- 4H-SiC with a nitrided SiO₂ dielectric on its polar faces, Si atom (bonded to 4 O at 1.56 to 1.83 Å; 2.9 Å from the defect's centre; 3.4 Å into the amorphous SiO2 from the interface at the C face (000-1) of 4H-SiC) at an O vacancy (charge +2; 4.3 Å into the amorphous SiO2 from the interface at the C face (000-1) of 4H-SiC) in a stack: r2SCAN ΔSCF on HSE06 geometries (remark: atoms' shifts narrowly missed their lab check; one small model of the interface; atoms move off their sites; a final state kept from drawing electrons into an empty level; the frozen core made Si's shifts 12% too large in test molecules) core-level Si 2p binding-energy shift (relative to the same atom without the defect) 2.28 eV